DFT results

Y adatom on free-standing monolayer h-BN; hybrid DFT (HSE06) (remark: not checked against measurements); binding energy of the free neutral atom to the sheet (positive if bound): 0.12 eV
Zr-substituted ZnO (P63mc, Zn-site dopant fraction 6.25%, dopant concentration 2.6×10²¹ cm⁻³), regularly spaced neutral dopants, constrained to the pristine r2SCAN cell, no SO coupling; TASK on r2SCAN geometries (remark: not checked against measurements); free electrons per dopant: 2
ZnTe (space group F-43m), antiphase boundary on (110), after sliding sideways from the ideal structure, under 3% compressive strain along the plane's normal, counting the work against that constant stress; HSE06 on r2SCAN geometries (remark: not checked against measurements); fault energy per unit area: 1281 mJ/m²
CsCl-type LuCd (space group Pm-3m), r2SCAN structure; DFT (r2SCAN); average Fermi velocity: 6.46 ×10⁵ m/s
β-silicon nitride, Ta at an interstitial site, charge +1, spin 1, about S6 symmetry, nucleus: N with 3 Si at 1.76 to 1.77 Å and 1 Ta at 2.41 Å, 2.41 Å from the atom with the most spin, mean of 6 alike; PBEsol on HSE06 geometries; isotropic hyperfine parameter A_iso of ¹⁴N: -0.35 MHz; nitrogen-14 anisotropic hyperfine parameter (A∥ − a)/2: -0.15 MHz; CQ(¹⁴N): -1.13 MHz; local spin population from Voronoi analysis: 0.029 electrons
bare Ge(100), with buckled dimers (p(2×2)), reaction SiH3Me → SiH2Me* + H* (SiH3Me = methylsilane), 1.28 nm² cell; r2SCAN+rVV10; d(Si–Ge) of the new bond in the product: 2.38 Å; d(H–Ge) of the new bond in the product: 1.54 Å
Σ9 (110) twist grain boundary in bcc Nb; DFT (PBEsol) (remark: not checked against measurements; the cut leaves faces that lie above the crystal's plain ones); separation work: 4.43 J m⁻²
the gas-phase dissociative ionization e⁻ + InMe3(PMe3) → InMe2(PMe3)⁺ + CH3 + 2 e⁻; ωB97M-V//ωB97X-D3(BJ) (remark: not checked against measurements); thermochemical onset at 0 K: 7.60 eV
wurtzite GaN with 41.7% Sc on the cation sublattice, (0001)-oriented film at +2% biaxial strain, single Ga28Sc20N48 special quasirandom structure, monodomain; DFT (r2SCAN) (remark: not checked against measurements); piezoelectric coefficient e33: 2.72 C m⁻²; piezoelectric coefficient e31: -0.46 C m⁻²; piezoelectric coefficient e15: -0.11 C m⁻²; e31,f: -2.53 C m⁻²
Fe adatom on a free-standing 1H-MoSe2 monolayer containing a single top-layer Se vacancy, binding site reached from above the sheet; r2SCAN+rVV10; q_Bader(Fe): 0.39 e; Hirshfeld magnetic moment of Fe: 3.33 μ_B; total spin moment of the cell: 4 μ_B; shortest Fe-Mo distance: 2.55 Å
methylated amorphous SiO2 (a model of SiOCH), with 2.8 Si-CH3 and 1.4 OH per nm², (1,3-cyclohexadiene)(p-cymene)ruthenium adsorbed on a full inhibitor layer of (dimethylamino)trimethylsilane (bound by SiMe3(NMe2) + H* → SiC3H9* + C2H7N; 0.7 per nm²), 1.45 nm² cell, gas at 10 Pa; transition-state theory on ωB97M-V//r2SCAN+rVV10 (remark: not checked against measurements; one patch of a glass that a learned potential made; the slab may have a lower form; with estimated vibrations); log10(equilibrium coverage) of the molecularly adsorbed species at 250 °C, as a fraction of sites and with reactions neglected: -6.8
[SnCl3(OH)3]²⁻(aq) + Cl⁻(aq) + H⁺(aq) ⇌ [SnCl4(OH)2]²⁻(aq) + H2O; r2SCAN-D4/SMD//B3LYP-D4 with no outer waters and a literature proton hydration energy (remark: not checked against measurements, and ωB97M-V/SMD's mean absolute error on binding constants is 8.1 log units); base-10 logarithm of the equilibrium constant at 25 °C: 11.1
a shorted capacitor of tetragonal (P4mm) BaTiO3 (001) between RuO2-ended SrRuO3(001) electrodes, 17 cation planes thick, ending in BaO, cubic perovskite SrRuO3 strained to fit the film, abrupt single-domain model, with Pb in place of all the outermost cations at its top interface, polarized toward the top interface; TASK on r2SCAN+rVV10 geometries (remark: not checked against measurements; sensitive to spin; sensitive to spin in the reference capacitor); top-interface n-type SBH change from its stoichiometric value: 0.06 eV
ferroelectric orthorhombic hafnium oxide, N atom occupying an O lattice site, charge 0, spin 1/2, on the O site with 3 Hf at a mean 2.10 Å, about C1 symmetry, nucleus: Hf with 6 O at 2.04 to 2.23 Å and 1 N at 2.18 Å, 2.18 Å from the atom with the most spin; hybrid DFT (HSE06) (remark: the electron may be partly the host's own; the isotropic part lacks core polarization); hafnium-177 hyperfine interaction tensor eigenvalue closest to zero: -16.2 MHz; ¹⁷⁷Hf principal hyperfine coupling constant (middle by magnitude): -17.4 MHz; largest-magnitude principal value of the ¹⁷⁷Hf hyperfine tensor: -18.9 MHz
4H-SiC(0001), with one H on each top Si atom, band of the bend of SiH bonded to three C (6 modes per cell) at the reacting site after the step Si-H* + SiMe3(NMe2) → Si-SiMe3* + HNMe2, 1.0 nm² cell; DFT (PBEsol) (remark: not checked against measurements; the product may have lower forms; less sure, as it couples to atoms that were held; rough, from few k-points); IR intensity per cell summed over both in-plane directions: 1600 km/mol
NH3_ad + Cl_ad → NH2_ad + HCl_ad on TaN(10-11) (ε phase, N-terminated); RPBE//rev-vdW-DF2 (remark: freeing the products takes more than this barrier; only an estimate, as no saddle converged; a reactant or product has no intact minimum); transition-state energy relative to the separately adsorbed reactants: 1.95 eV